Relaxed structures from a DFT study of B on Ga's site at the Ga core of the 30° Shockley partial in GaSb (F-43m)

They can include metastable forms and reference structures, such as a clean host or a free molecule. Learned potentials proposed many of the starting structures, and made any amorphous part.

The defect in the dipole's cell (BGa287Sb288), relaxed in r2SCAN:
576
Lattice="23.1983 -21.2788 1.0439 21.9976 21.2788 -0.9209 0 0 17.3492" pbc="T T T"
Sb 13.516 10.182 -0.391
Ga 16.041 11.06 -0.251
Ga 31.08 11.054 -0.315
Sb 18.606 6.639 -0.2
Sb 26.13 6.623 -0.166
Ga 21.117 7.513 -0.165
Ga 28.625 7.502 -0.224
Sb 21.086 10.169 -0.178
Sb 28.593 10.153 -0.228
Ga 23.594 11.047 -0.173
Sb 16.068 13.725 -0.222
Ga 26.093 14.586 -0.165
Ga 18.675 3.985 -0.128
Ga 26.205 3.971 -0.108
Sb 23.592 13.704 -0.134
Ga 18.591 14.6 -0.145
Sb 26.118 17.243 -0.085
Sb 18.652 17.258 -0.059
Ga 21.175 18.154 -0.027
Sb 14.021 -0.484 0.149
Ga 16.466 0.449 0.057
Ga 23.843 0.431 0.051
Ga 14.039 -3.148 0.304
Ga 29.086 -3.086 0.27
Sb 34.201 -3.872 0.429
Ga 11.612 -6.833 0.501
Ga 34.206 -6.56 0.533
Sb 11.63 -4.218 0.508
Sb 9.082 -7.592 0.639
Ga 6.608 -3.137 0.771
Sb 6.645 -0.458 0.933
Ga 36.698 -2.958 0.965
Ga 4.208 0.478 1.046
Sb 44.583 -0.458 1.178
Ga 42.108 0.45 1.235
Sb 4.565 3.12 1.305
Ga 7.121 3.988 1.374
Sb 7.18 6.651 1.478
Sb 36.71 -0.275 1.555
Ga 37.274 3.983 1.652
Sb 37.327 6.638 1.668
Ga 9.717 7.502 1.69
Ga 12.257 11.102 1.749
Sb 12.361 3.043 1.83
Ga 32.367 7.549 1.789
Sb 32.346 10.189 1.823
Sb 34.819 2.982 1.903
Ga 14.867 3.976 1.947
Sb 14.812 6.636 1.86
Sb 29.887 6.635 1.934
Sb 17.31 10.181 1.932
Ga 27.342 11.036 1.949
Sb 10.366 -0.678 2.002
Ga 29.947 3.982 2.002
Sb 22.374 6.626 2.013
Ga 17.33 7.521 1.954
Ga 24.876 7.506 2.004
Sb 24.842 10.159 1.993
Ga 19.827 11.057 1.988
Sb 19.839 13.715 2.027
Sb 27.332 13.687 1.984
Ga 22.35 14.597 2.047
Sb 19.944 3.092 2.065
Sb 27.465 3.088 2.063
Ga 22.446 3.972 2.075
Sb 22.397 17.255 2.135
Ga 24.905 18.151 2.112
Sb 25.15 -0.453 2.209
Sb 32.788 -0.28 2.179
Ga 20.104 0.443 2.24
Ga 27.646 0.435 2.165
Ga 22.767 -17.261 2.349
Sb 17.615 -0.45 2.287
Ga 12.736 0.435 2.261
Sb 20.265 -18.165 2.385
Sb 22.838 -14.605 2.431
Ga 25.349 -13.715 2.441
Ga 22.831 -6.643 2.439
Sb 22.776 -3.988 2.369
Ga 17.758 -3.104 2.394
Ga 25.28 -3.104 2.372
Ga 17.825 -13.741 2.5
Sb 17.844 -11.083 2.523
Sb 25.38 -11.054 2.472
Ga 20.344 -10.188 2.474
Ga 27.898 -10.165 2.518
Sb 20.329 -7.532 2.456
Sb 27.904 -7.498 2.492
Ga 15.316 -6.665 2.536
Sb 15.276 -4.01 2.482
Sb 30.408 -3.914 2.479
Ga 32.932 -2.956 2.545
Ga 30.425 -6.591 2.572
Ga 10.338 -3.267 2.615
B 34.808 0.749 2.577
Sb 32.943 -11.095 2.683
Ga 12.851 -10.226 2.661
Sb 12.837 -7.584 2.694
Sb 35.478 -7.496 2.734
Ga 7.829 -6.721 2.826
Sb 7.842 -4.077 2.887
Ga 38.005 -6.633 2.97
Ga 8.107 0.449 2.993
Sb 38.055 -3.965 3.057
Ga 40.608 -3.123 3.161
Sb 3.039 -0.459 3.219
Ga 0.563 0.456 3.284
Sb 40.867 -0.468 3.38
Ga 38.412 0.419 3.516
Sb 8.431 3.066 3.529
Sb 38.561 3.097 3.758
Ga 36.111 7.553 3.846
Ga 10.998 3.883 3.922
Sb 10.995 6.575 3.892
Sb 13.517 10.183 3.947
Ga 33.62 4.139 3.979
Sb 33.599 6.747 3.96
Ga 13.516 7.503 4.003
Ga 31.098 11.042 4.019
Sb 18.598 6.633 4.14
Ga 28.635 7.518 4.109
Sb 28.599 10.167 4.107
Ga 16.037 11.072 4.085
Sb 16.054 13.742 4.115
Sb 16.152 3.09 4.16
Sb 31.193 3.106 4.164
Ga 18.667 3.976 4.213
Ga 26.206 3.972 4.226
Sb 26.141 6.626 4.168
Ga 21.111 7.511 4.174
Sb 21.086 10.168 4.159
Ga 23.594 11.051 4.166
Sb 23.602 13.709 4.203
Ga 18.581 14.603 4.199
Ga 26.108 14.594 4.172
Sb 26.154 17.253 4.249
Ga 31.338 0.433 4.305
Sb 23.716 3.088 4.253
Sb 18.63 17.261 4.295
Ga 21.151 18.154 4.317
Sb 21.404 -0.449 4.394
Sb 28.861 -0.445 4.372
Ga 16.297 0.445 4.426
Ga 23.892 0.438 4.369
Sb 23.996 -18.16 4.512
Ga 26.519 -17.26 4.526
Ga 21.515 -3.101 4.527
Sb 13.794 -0.478 4.543
Ga 19.039 -17.263 4.576
Sb 19.088 -14.61 4.647
Sb 26.596 -14.602 4.614
Ga 21.587 -13.719 4.608
Sb 21.604 -11.063 4.639
Ga 24.111 -10.177 4.636
Sb 24.098 -7.521 4.616
Ga 19.079 -6.646 4.625
Ga 26.61 -6.64 4.643
Sb 19.024 -3.993 4.56
Sb 26.559 -3.986 4.562
Ga 14.012 -3.128 4.645
Ga 29.067 -3.089 4.605
Ga 29.12 -13.721 4.679
Sb 29.16 -11.055 4.701
Ga 16.605 -10.187 4.7
Sb 16.586 -7.537 4.689
Sb 14.12 -11.093 4.794
Ga 31.685 -10.171 4.822
Sb 31.705 -7.492 4.766
Ga 11.549 -6.656 4.848
Sb 34.265 -3.878 4.771
Ga 34.956 0.725 4.786
Ga 34.224 -6.562 4.865
Sb 11.524 -3.985 4.862
Sb 9.076 -7.586 4.977
Ga 6.667 -3.148 5.104
Ga 36.825 -3.078 5.245
Sb 6.91 -0.48 5.211
Ga 4.408 0.451 5.337
Sb 44.487 -0.456 5.549
Ga 42.003 0.449 5.627
Sb 4.591 3.109 5.632
Sb 37.141 -0.452 5.656
Ga 7.135 3.979 5.693
Sb 7.191 6.645 5.802
Ga 37.329 4.069 5.917
Sb 34.885 3.13 6.026
Sb 37.364 6.702 5.993
Ga 9.723 7.501 6.02
Ga 12.256 11.102 6.088
Sb 12.321 3.024 6.188
Sb 14.799 6.62 6.204
Ga 32.365 7.547 6.17
Sb 32.347 10.188 6.179
Ga 14.848 3.953 6.293
Ga 29.929 3.995 6.309
Sb 22.377 6.627 6.349
Sb 29.88 6.644 6.274
Ga 17.319 7.513 6.291
Ga 24.879 7.504 6.337
Sb 17.305 10.176 6.265
Sb 24.841 10.157 6.33
Ga 27.341 11.032 6.29
Ga 19.825 11.051 6.324
Sb 27.326 13.682 6.33
Sb 32.857 -0.334 6.365
Sb 19.95 3.094 6.401
Sb 27.455 3.089 6.403
Ga 22.451 3.973 6.412
Sb 19.84 13.71 6.36
Ga 22.352 14.597 6.379
Ga 24.912 18.156 6.436
Ga 20.131 0.444 6.536
Ga 27.608 0.436 6.534
Sb 22.404 17.255 6.462
Sb 17.65 -0.454 6.558
Sb 25.122 -0.453 6.567
Sb 20.248 -18.166 6.732
Ga 22.755 -17.264 6.695
Sb 22.776 -3.985 6.71
Ga 17.761 -3.108 6.718
Ga 25.279 -3.104 6.71
Sb 22.827 -14.607 6.771
Ga 17.857 -13.704 6.829
Ga 25.338 -13.714 6.781
Sb 25.373 -11.056 6.809
Ga 20.355 -10.173 6.814
Sb 20.332 -7.521 6.799
Sb 27.895 -7.51 6.827
Ga 22.834 -6.639 6.779
Sb 15.28 -4.014 6.801
Sb 30.393 -3.945 6.803
Ga 32.9 -2.972 6.832
Ga 12.569 0.419 6.764
Sb 17.858 -11.055 6.861
Ga 27.89 -10.172 6.858
Ga 15.323 -6.668 6.86
Ga 30.415 -6.611 6.905
Sb 32.944 -11.096 7.018
Ga 12.852 -10.231 6.962
Sb 12.842 -7.59 6.957
Sb 35.473 -7.498 7.079
Ga 10.307 -3.263 7.141
Ga 7.822 -6.733 7.171
Ga 38 -6.644 7.331
Sb 7.818 -4.092 7.261
Sb 38.043 -3.981 7.442
Ga 40.581 -3.108 7.518
Sb 3.091 -0.452 7.479
Ga 7.933 0.474 7.502
Ga 0.612 0.456 7.561
Sb 10.288 -0.67 7.754
Sb 40.716 -0.441 7.783
Ga 38.222 0.505 7.928
Sb 8.39 3.087 7.887
Sb 38.497 3.156 8.086
Sb 10.983 6.581 8.233
Ga 36.11 7.561 8.182
Ga 10.975 3.894 8.272
Ga 33.652 3.962 8.265
Sb 33.638 6.629 8.288
Ga 13.508 7.503 8.341
Sb 13.515 10.182 8.285
Sb 28.594 10.155 8.448
Ga 31.083 11.049 8.357
Ga 16.04 11.059 8.425
Ga 31.443 0.472 8.504
Sb 16.172 3.088 8.496
Sb 31.177 3.112 8.472
Ga 18.675 3.987 8.548
Sb 18.605 6.643 8.477
Sb 26.132 6.623 8.509
Ga 21.117 7.515 8.512
Ga 28.626 7.505 8.452
Sb 21.085 10.171 8.499
Ga 23.593 11.049 8.505
Sb 16.066 13.723 8.455
Sb 23.589 13.706 8.544
Ga 18.588 14.601 8.53
Ga 26.091 14.588 8.512
Sb 23.711 3.085 8.594
Ga 26.203 3.971 8.567
Sb 26.114 17.244 8.592
Sb 18.649 17.26 8.62
Ga 21.17 18.156 8.649
Sb 21.354 -0.449 8.743
Sb 28.941 -0.445 8.674
Ga 16.468 0.449 8.734
Ga 23.847 0.432 8.718
Sb 24.006 -18.162 8.842
Sb 14.023 -0.484 8.825
Ga 19.01 -17.266 8.917
Ga 26.528 -17.265 8.853
Sb 26.599 -14.608 8.942
Ga 21.58 -13.722 8.949
Sb 19.009 -3.987 8.899
Sb 26.563 -3.984 8.897
Ga 21.504 -3.101 8.864
Ga 29.074 -3.094 8.931
Sb 19.078 -14.609 8.987
Ga 29.125 -13.735 9.009
Sb 21.605 -11.065 8.977
Sb 29.158 -11.067 9.036
Ga 16.595 -10.187 9.039
Ga 24.111 -10.179 8.976
Sb 16.57 -7.534 9.031
Sb 24.101 -7.522 8.953
Ga 19.065 -6.642 8.965
Ga 26.612 -6.64 8.978
Ga 14.04 -3.147 8.979
Sb 14.098 -11.069 9.134
Sb 31.694 -7.501 9.104
Sb 34.223 -3.87 9.094
Ga 31.681 -10.179 9.159
Ga 11.614 -6.833 9.176
Ga 34.21 -6.556 9.204
Sb 11.631 -4.219 9.184
Sb 9.085 -7.595 9.313
Ga 6.606 -3.139 9.45
Ga 36.765 -3.039 9.606
Sb 6.64 -0.459 9.611
Ga 4.199 0.476 9.724
Sb 44.567 -0.455 9.851
Ga 42.087 0.449 9.912
Sb 4.561 3.117 9.982
Sb 36.931 -0.395 10.089
Ga 7.117 3.986 10.05
Sb 7.177 6.648 10.153
Ga 37.311 4.056 10.303
Sb 37.355 6.693 10.335
Ga 9.714 7.5 10.365
Ga 12.254 11.101 10.425
Sb 12.36 3.043 10.505
Sb 34.83 3.207 10.492
Sb 14.811 6.637 10.536
Ga 32.372 7.54 10.462
Sb 32.35 10.182 10.495
Ga 14.867 3.976 10.622
Sb 29.892 6.628 10.606
Ga 17.328 7.524 10.631
Sb 17.307 10.186 10.611
Ga 27.344 11.035 10.626
Sb 10.365 -0.68 10.68
Sb 19.947 3.093 10.741
Sb 27.469 3.086 10.735
Ga 29.954 3.974 10.673
Sb 22.377 6.625 10.689
Ga 24.88 7.503 10.68
Sb 24.844 10.157 10.668
Ga 19.825 11.06 10.665
Sb 19.833 13.719 10.706
Sb 27.333 13.686 10.66
Ga 22.345 14.601 10.723
Sb 32.52 -0.438 10.786
Ga 27.642 0.433 10.83
Ga 22.449 3.971 10.752
Sb 22.389 17.258 10.814
Ga 24.898 18.152 10.789
Sb 25.148 -0.454 10.879
Ga 12.735 0.434 10.937
Ga 20.113 0.443 10.917
Ga 22.757 -17.268 11.025
Sb 22.777 -3.985 11.042
Ga 25.28 -3.106 11.044
Sb 17.622 -0.449 10.963
Sb 20.251 -18.166 11.059
Sb 22.83 -14.612 11.106
Ga 25.342 -13.726 11.116
Sb 25.368 -11.068 11.147
Ga 20.353 -10.175 11.148
Sb 20.333 -7.522 11.13
Ga 22.834 -6.639 11.113
Sb 30.356 -3.98 11.146
Ga 17.761 -3.103 11.069
Ga 17.849 -13.708 11.172
Sb 17.855 -11.059 11.197
Ga 27.884 -10.187 11.192
Sb 27.878 -7.528 11.165
Ga 15.318 -6.664 11.211
Ga 30.393 -6.639 11.245
Sb 15.278 -4.009 11.157
Ga 32.864 -3.053 11.195
Ga 12.854 -10.227 11.337
Ga 10.338 -3.27 11.29
Ga 34.807 0.697 11.328
Sb 32.94 -11.098 11.357
Sb 12.839 -7.585 11.369
Sb 35.474 -7.498 11.411
Ga 7.832 -6.729 11.503
Sb 7.844 -4.083 11.562
Ga 38.005 -6.649 11.659
Ga 8.106 0.448 11.667
Sb 38.056 -3.989 11.751
Ga 40.604 -3.126 11.845
Sb 3.023 -0.457 11.897
Ga 0.541 0.454 11.967
Sb 40.876 -0.472 12.08
Ga 38.414 0.397 12.192
Sb 8.43 3.065 12.204
Sb 38.532 3.087 12.416
Ga 36.114 7.554 12.525
Ga 10.998 3.883 12.597
Sb 10.994 6.575 12.567
Sb 13.515 10.185 12.624
Ga 33.626 4.161 12.657
Sb 33.595 6.766 12.654
Ga 13.514 7.504 12.678
Ga 31.106 11.025 12.7
Sb 16.153 3.089 12.834
Sb 31.209 3.087 12.828
Sb 18.599 6.632 12.814
Sb 26.148 6.621 12.845
Ga 21.111 7.511 12.848
Ga 28.643 7.511 12.784
Sb 21.086 10.168 12.833
Sb 28.602 10.161 12.783
Ga 23.594 11.05 12.839
Ga 16.034 11.075 12.77
Sb 16.048 13.746 12.809
Ga 26.107 14.593 12.845
Sb 23.722 3.086 12.93
Ga 18.668 3.975 12.888
Ga 26.215 3.966 12.903
Sb 23.602 13.708 12.876
Ga 18.576 14.606 12.88
Sb 26.153 17.253 12.922
Ga 31.28 0.408 12.971
Sb 18.62 17.264 12.983
Ga 21.142 18.155 12.999
Sb 28.814 -0.458 13.062
Sb 21.416 -0.448 13.073
Ga 16.299 0.444 13.1
Ga 23.909 0.436 13.052
Sb 23.985 -18.163 13.19
Ga 26.51 -17.265 13.202
Sb 19.027 -3.99 13.236
Sb 26.547 -3.996 13.238
Ga 21.52 -3.101 13.204
Sb 13.796 -0.48 13.218
Ga 19.015 -17.272 13.25
Sb 19.082 -14.615 13.321
Sb 26.59 -14.608 13.289
Ga 21.581 -13.724 13.284
Sb 21.599 -11.067 13.314
Ga 24.105 -10.183 13.312
Sb 24.09 -7.527 13.292
Ga 26.601 -6.651 13.318
Ga 19.081 -6.643 13.301
Ga 14.012 -3.13 13.32
Ga 29.053 -3.103 13.277
Ga 29.115 -13.727 13.355
Sb 29.155 -11.062 13.376
Ga 16.608 -10.183 13.377
Sb 16.588 -7.534 13.366
Sb 31.696 -7.503 13.44
Sb 34.241 -3.88 13.436
Sb 14.123 -11.091 13.473
Ga 31.68 -10.18 13.498
Ga 11.551 -6.662 13.524
Ga 34.215 -6.564 13.54
Sb 11.526 -3.99 13.536
Sb 9.08 -7.598 13.654
Ga 6.667 -3.15 13.777
Ga 34.896 0.689 13.832
Ga 36.806 -3.08 13.928
Sb 6.907 -0.482 13.883
Ga 4.405 0.45 14.009
Sb 44.47 -0.455 14.244
Ga 41.98 0.448 14.337
Sb 4.59 3.108 14.306
Sb 37.168 -0.465 14.38
Ga 7.134 3.979 14.367
Sb 7.19 6.645 14.477
Ga 37.337 4.055 14.602
Sb 34.872 3.18 14.748
Sb 37.363 6.691 14.672
Ga 9.722 7.501 14.696
Ga 12.255 11.106 14.764
Sb 12.321 3.024 14.862
Sb 14.799 6.62 14.878
Ga 32.373 7.529 14.879
Sb 17.307 10.173 14.941
Sb 32.351 10.175 14.87
Ga 14.848 3.952 14.967
Ga 29.945 3.982 14.977
Sb 22.379 6.625 15.022
Sb 29.885 6.634 14.952
Ga 17.32 7.51 14.966
Ga 24.881 7.502 15.01
Sb 24.842 10.155 15.003
Ga 19.826 11.049 14.999
Ga 27.342 11.029 14.963
Sb 19.842 13.708 15.035
Sb 27.327 13.68 15.002
Sb 32.749 -0.375 15.077
Sb 19.952 3.092 15.075
Sb 27.466 3.085 15.083
Ga 22.453 3.971 15.086
Ga 22.354 14.595 15.053
Sb 22.406 17.253 15.135
Ga 24.914 18.156 15.11
Sb 17.652 -0.456 15.232
Ga 20.134 0.442 15.211
Ga 27.625 0.434 15.245
Sb 25.135 -0.454 15.262
Sb 20.231 -18.167 15.41
Ga 22.743 -17.267 15.372
Sb 22.822 -14.61 15.448
Sb 22.778 -3.986 15.389
Ga 17.761 -3.109 15.393
Ga 25.282 -3.106 15.391
Ga 12.569 0.418 15.437
Ga 17.854 -13.708 15.505
Ga 25.333 -13.718 15.457
Sb 17.856 -11.059 15.538
Sb 25.368 -11.06 15.485
Ga 20.354 -10.175 15.49
Ga 27.886 -10.177 15.533
Sb 20.332 -7.522 15.475
Sb 27.888 -7.516 15.502
Ga 15.323 -6.671 15.537
Ga 22.833 -6.64 15.457
Sb 15.28 -4.016 15.477
Sb 30.374 -3.957 15.479
Ga 32.883 -3.01 15.514
Ga 12.853 -10.237 15.642
Sb 12.842 -7.595 15.636
Ga 30.407 -6.622 15.578
Sb 32.943 -11.096 15.695
Sb 35.469 -7.492 15.755
Ga 7.823 -6.736 15.843
Ga 10.307 -3.265 15.814
Sb 7.819 -4.094 15.933
Ga 37.989 -6.616 16.023
Sb 38.011 -3.943 16.151
Ga 40.562 -3.099 16.205
Sb 3.097 -0.453 16.154
Ga 0.62 0.457 16.237
Ga 7.934 0.474 16.172
Sb 10.289 -0.671 16.424
Sb 40.678 -0.436 16.507
Sb 8.391 3.087 16.56
Ga 38.152 0.491 16.694
Sb 38.491 3.14 16.777
Ga 10.976 3.894 16.946
Sb 10.984 6.582 16.908
Ga 36.108 7.546 16.866
Ga 33.678 3.909 17.023
Sb 33.648 6.591 17.005
Ga 13.509 7.504 17.015
Sb 16.172 3.087 17.169
Sb 31.178 3.119 17.158
Ga 31.503 0.489 17.276
Sb 23.713 3.084 17.269
Sb 21.351 -0.45 17.421
Sb 28.99 -0.437 17.391
Sb 24.008 -18.16 17.515
Ga 26.529 -17.263 17.526
Ga 21.502 -3.103 17.541
Ga 19.004 -17.271 17.602
Sb 26.6 -14.605 17.616
Ga 21.576 -13.724 17.626
Sb 24.105 -7.52 17.63
Ga 19.063 -6.646 17.641
Sb 19.008 -3.991 17.576
Sb 26.572 -3.978 17.578
Sb 19.072 -14.615 17.664
Ga 29.126 -13.733 17.685
Sb 21.604 -11.066 17.653
Sb 29.159 -11.064 17.711
Ga 16.593 -10.195 17.717
Ga 24.111 -10.177 17.652
Sb 16.569 -7.541 17.707
Ga 26.617 -6.635 17.657
Sb 14.097 -11.082 17.813
Ga 31.681 -10.176 17.835
Sb 31.692 -7.497 17.779
